compound  system  theory  remark  result
an O vacancy near the interface of monoclinic HfO2(001) on amorphous SiO2  6.2 Å into the amorphous SiO2 from interface 1, at a site bonded to 2 Si  hybrid DFT (HSE06)  one site in one model  net spin moment, q = +2 0.00 μB; shortest distance between Si atoms on opposite sides of the vacancy, charge state +2 4.10 angstrom
interstitial H near the interface of HfO2/SiO2 on Si0.75Ge0.25(001) strained to Si  6.6 Å into the Si0.75Ge0.25 from interface 4, the lower (001) face of Si0.75Ge0.25 against SiO2, bonded to 2 Si at charge +1, bonded to 1 Si at charge -1  hybrid DFT (HSE06)  one site in one model  net spin moment, q = 0 1 μB; d_min of the H atom (bond to Si, q = 0) 1.609 angstrom; net atomic charge on the H atom from IAO population analysis, charge state 0 -0.11 e; highest Hirshfeld atomic spin density, on Si, q = 0 0.23 μB
Si dangling bond with mixed back-bonding (two C, one N) near nitrided-SiO2-covered 4H-SiC(11-20)  0.7 Å into the 4H-SiC from interface 1  hybrid DFT (HSE06)  one site in one model  net spin moment, q = 0 1 μB; d_min of the Si atom (bond to N, q = 0) 1.772 angstrom; net atomic charge on the Si atom from IAO population analysis, charge state 0 0.87 e; highest Hirshfeld atomic spin density, on Si, q = 0 0.61 μB
In-site Si in free-standing InSe single layer  -  hybrid DFT (HSE06)  such sites, shapes and spins missed their lab check  net spin magnetic moment (q = +1) 0.0 μB; separation between the Si atom and its closest neighbour, Se, for q = +1 2.33 angstrom; Bader charge of the Si atom in charge state +1 1.41 e; net spin magnetic moment (q = -1) 0.0 μB; separation between the Si atom and its closest neighbour, Se, for q = -1 2.45 angstrom; Bader charge of the Si atom in charge state -1 0.83 e
silicon vacancy close to the Si(001)/Si3N4 interface  1.1 Å into the Si from interface 2, at a site bonded to 2 N + 2 Si  hybrid DFT (HSE06)  one site in one model  net spin moment, q = +2 0.00 μB; shortest N-Si internuclear distance across the vacancy with the defect in charge state +2 1.73 angstrom
Si-site C complexed with H in the vicinity of the Si(001)–SiO2 interface  in the silicon, 3.8 Å away from interface 1  hybrid DFT (HSE06)  one site in one model  net spin moment, q = 0 1 μB; highest Hirshfeld atomic spin density, on Si, q = 0 0.54 μB
an O vacancy with added Cl near the interface of amorphous SiO2 on amorphous InGaZnO4 (model 2)  6.6 Å into the amorphous InGaZnO4 from interface 1  hybrid DFT (HSE06)  one site in one model  net spin moment, q = +1 0.00 μB; d_min of the Cl atom (bond to Ga, q = +1) 2.256 angstrom; net atomic charge on the Cl atom from IAO population analysis, charge state +1 -0.11 e
V_O–H complex near the a-Al2O3/a-InGaZnO4 interface  6.4 Å into the a-InGaZnO4 from interface 1  hybrid DFT (HSE06)  one site in one model; the passivant doesn't stay bonded at the defect  net spin moment, q = +3 0.00 μB; d_min of the H atom (bond to O, q = +3) 0.977 angstrom; net atomic charge on the H atom from IAO population analysis, charge state +3 0.39 e
arsenic on the nitrogen site in freestanding monolayer h-BN  -  hybrid DFT (HSE06)  such sites, shapes and spins missed their lab check  net spin magnetic moment (q = +1) 1 μB; separation between the As atom and its closest neighbour, B, for q = +1 2.02 angstrom; Bader charge of the As atom in charge state +1 -0.16 e; net spin magnetic moment (q = 0) 0.0 μB; separation between the As atom and its closest neighbour, B, for q = 0 1.99 angstrom; Bader charge of the As atom in charge state 0 -0.27 e
V_O defect in the interface region of a-Al2O3 on a-SiO2  layer: amorphous SiO2, distance from interface 2: 5.9 Å, bonded atoms: 2 Si  hybrid DFT (HSE06)  one site in one model  net spin moment, q = +2 0.00 μB; shortest distance between Si atoms on opposite sides of the vacancy, charge state +2 4.40 angstrom
N vacancy near the heterointerface of Al0.25Ga0.75N grown pseudomorphically on GaN(0001)  6.0 Å inside Al0.25Ga0.75N, measured from interface 1 with the Ga-polar (0001) face of GaN, bonded to 1 Al and 3 Ga  hybrid DFT (HSE06)  one site in one model  net spin moment, q = -1 0.00 μB; shortest distance between Ga atoms on opposite sides of the vacancy, charge state -1 2.65 angstrom
V_W–H_ad complex, free-standing 2H-WSe2 monolayer  -  hybrid DFT (HSE06)  the spin is unsure; such sites, shapes and spins missed their lab check  net spin magnetic moment (q = -2) 1 μB
vacancy of Se beside a vacancy of Se in free-standing monolayer PdSe2 (pentagonal)  -  hybrid DFT (HSE06)  may be a broken-symmetry spin state; such sites, shapes and spins missed their lab check  net spin magnetic moment (q = 0) 0.0 μB; net spin magnetic moment (q = -1) 1 μB; net spin magnetic moment (q = -2) 0.0 μB
Pt_Mo–H_ad complex in free-standing monolayer 2H-MoS2  -  hybrid DFT (HSE06)  such sites, shapes and spins missed their lab check  net spin magnetic moment (q = +2) 1 μB; separation between the Pt atom and its closest neighbour, S, for q = +2 2.31 angstrom; Bader charge of the Pt atom in charge state +2 0.15 e; separation between the H atom and its closest neighbour, S, for q = +2 1.35 angstrom; vertical distance of H above the outermost atomic plane, charge +2 1.18 angstrom; Bader charge of the H atom in charge state +2 0.04 e
missing oxygen atom near the interface of o-Hf0.5Zr0.5O2(100) on a-SiO2  1.8 Å into orthorhombic Hf0.5Zr0.5O2 from interface 2, site bonded to 1 Hf + 2 Zr  hybrid DFT (HSE06)  one site in one model  net spin moment, q = +2 0.00 μB; shortest distance between Zr atoms on opposite sides of the vacancy, charge state +2 3.66 angstrom
V_O–S complex near the a-HfO2/a-InGaZn4O7 interface  0.6 Å into the a-InGaZn4O7 from interface 1  hybrid DFT (HSE06)  one site in one model  net spin moment, q = 0 0.00 μB; d_min of the S atom (bond to Ga, q = 0) 2.233 angstrom; net atomic charge on the S atom from IAO population analysis, charge state 0 -0.67 e
an O vacancy with 2 La in place of 2 Hf beside it near the interface of amorphous HfO2 on amorphous In2O3  1.0 Å into the amorphous HfO2 from interface 1  hybrid DFT (HSE06)  one site in one model  net spin moment, q = +1 1 μB; highest Hirshfeld atomic spin density, on O, q = +1 0.60 μB
N vacancy in the near-interface region of Si3N4 on polar-face GaN  1.4 Å into amorphous Si3N4 from interface 2 (N face, (000-1), of GaN), site bonded to 3 Si  hybrid DFT (HSE06)  one site in one model  net spin moment, q = -1 0.00 μB; shortest distance between Si atoms on opposite sides of the vacancy, charge state -1 2.38 angstrom
one extra Cu atom in amorphous SiC:H containing 42% H  net charge +1, mean of per-cell minimum-energy sites  DFT (r2SCAN)  the glass is a bond-switching model  net spin moment 0 μB
O-vacancy defect near the interface between Al2O3 and Al0.25Ga0.75N(0001)  2.9 Å into amorphous Al2O3 from interface 2 (N face, (000-1), of Al0.25Ga0.75N), site bonded to 3 Al  hybrid DFT (HSE06)  one site in one model  net spin moment, q = +2 0.00 μB; shortest distance between Al atoms on opposite sides of the vacancy, charge state +2 3.35 angstrom
a Si dangling bond (backed by three Si) near the interface of HfSiO4 on Si(001)  0.6 Å into the Si from interface 2, the lower (001) face of Si against HfSiO4  hybrid DFT (HSE06)  one site in one model  net spin moment, q = +1 0.00 μB; d_min of the Si atom (bond to Si, q = +1) 2.291 angstrom; net atomic charge on the Si atom from IAO population analysis, charge state +1 0.22 e
an O vacancy with added H near the interface of amorphous Al2O3 on amorphous In3GaZn2O8  2.6 Å into the amorphous In3GaZn2O8 from interface 1  hybrid DFT (HSE06)  one site in one model; the passivant doesn't stay bonded at the defect  net spin moment, q = +2 1 μB; d_min of the H atom (bond to O, q = +2) 0.982 angstrom; net atomic charge on the H atom from IAO population analysis, charge state +2 0.37 e; highest Hirshfeld atomic spin density, on In, q = +2 0.52 μB
an O vacancy with added N near the interface of amorphous Al2O3 on amorphous InGaZn4O7  6.4 Å into the amorphous InGaZn4O7 from interface 1  hybrid DFT (HSE06)  one site in one model  net spin moment, q = +3 2 μB; d_min of the N atom (bond to O, q = +3) 1.242 angstrom; net atomic charge on the N atom from IAO population analysis, charge state +3 -0.13 e; highest Hirshfeld atomic spin density, on N, q = +3 1.08 μB
substitutional defect Zr_S in an unsupported 1T-ZrS2 sheet one monolayer thick  -  hybrid DFT (HSE06)  the same atoms are lower as another defect; such sites, shapes and spins missed their lab check  net spin magnetic moment (q = +1) 1 μB; net spin magnetic moment (q = -1) 1 μB; net spin magnetic moment (q = -2) 0.0 μB